Calculated properties

HSE06 (relaxed in HSE06) predicts that the V_O–H complex, with one H inside the vacancy, in a-InGaSnZnO (In:Ga:Sn:Zn = 2:1:1:2) (12 sampled electron trap sites, E<sub>F</sub> at the CBM) (remark: a learned potential made the glass; not checked against measurements) has a percentage of sites whose stable charge state is +1 of 100 %. HISS predicts that the V_O+H complex in a-SnZnO with Sn:Zn = 2:1 (6 sampled electron trap sites, E<sub>F</sub> at the CBM) (remark: a learned potential made the glass; not checked against measurements) has a percentage of sites whose stable charge state is +1 of 100 %.